crystal; space group; case; functional; remark; surface energy [J/m²]
(10-1) TiGe3Si8N16 surface; Pm, monoclinic; -; r²SCAN; may be polar; 2.70
Mn5Ga12; Amm2; (111) surface; r²SCAN; perhaps lowered by a distortion; 0.94
(0001) Mg2Lu2Si2Te surface; R-3m, rhombohedral; -; r2SCAN+rVV10; -; 1.03
(310) ordered CdTe0.0625S0.9375 surface; Im-3m, cubic; -; r2SCAN+rVV10; -; 0.65
(001) Gd2LiNaSi4N8 surface; Pca21, orthorhombic; -; r²SCAN; may be polar; 2.06
(010) Pt3Ta surface; Pmmn, orthorhombic; -; r²SCAN; -; 2.00
(01-1) Ta2SnTeO10 surface; P1, triclinic; -; r²SCAN; -; 1.07
(107) ZrTe surface; I41md, tetragonal; -; r2SCAN+rVV10; -; 1.40
(001) Ta3Sr2Cs3O10 surface; I4/m, tetragonal; -; r2SCAN+rVV10; -; 0.10
(001) Zn2PtNi5 surface; P-4m2, tetragonal; -; r²SCAN; -; 2.06
Zr4N5; I4/m; (001) surface; r²SCAN; -; 1.26
(0001) Mo2Ti3B4C4 surface; R-3m, rhombohedral; -; GGA-PBEsol; -; 1.45